First-principles data

r²SCAN on r²SCAN+rVV10 geometries run on isolated slab with 6 metal-atom layers built from bulk non-polar Pbcn Hf0.5Zr0.5O2 in the (100) orientation, indexed on a 4.9 × 5.7 × 5.2 Å cell, Hf and Zr in alternate planes, with 1 × (O replaced by NH) on each face per 30 Å² cell (remark: not checked against measurements; it may have no barrier to the lower form; only metastable) finished: surface energy (mean of both faces, relative to the crystal and free NH3 and H2O at 0 K) = 2.67 J/m², energy relative to the bulk monoclinic (P21/c) phase and free NH3 and H2O at 0 K = 929.8 meV per cation
PBEsol on r²SCAN+rVV10 geometries run on polar o-phase (Pca21) HfO2 (010) film with 6 layers of metal ions and vacuum on both sides, polar axis c, at -1.5% biaxial strain, bare (remark: not checked against measurements; it may have no barrier to the lower form; only metastable) finished: surface energy (mean of both faces, relative to the equally strained crystal) = 2.05 J/m², energy relative to the bulk monoclinic (P21/c) phase without strain = 625.7 meV per cation, magnitude of the difference between its faces' vacuum levels = 0.00 eV